DFT (PBEsol) predicts that the band of the Si-O stretch of O bonded to Hf and Si (mixed with the Si-O stretch of OH bonded to Si; the lower in wavenumber of 2 such; 4 modes per cell) at the reacting site after the step O-H* + (O)2Hf(C5H5)(NMe2)* → (O)3Hf(C5H5)* + HNMe2 (earlier: HfCp(NMe2)3 binds at O-H and loses NMe2 as HNMe2, then the grafted group loses NMe2 as HNMe2 to another O-H) on amorphous SiO₂ with a surface OH density of 4.1 nm⁻² (1.5 nm² cell) (remark: such values missed their lab check in r2SCAN+rVV10; one small patch, and a learned potential made the glass; the product may have lower forms) has a harmonic vibrational frequency (intensity-weighted average) of 923 cm⁻¹.